Simulation summary

compound  symmetry  theory  density [g/cm3]  energy above the convex hull of competing phases [meV per atom]  crystal binding energy relative to isolated atoms [eV per atom]  D(EF) [per eV per atom]
Lu7 Ru2 Te2  Imm2, orthorhombic  DFT (r2SCAN)  10.24  -34  5.08  0.47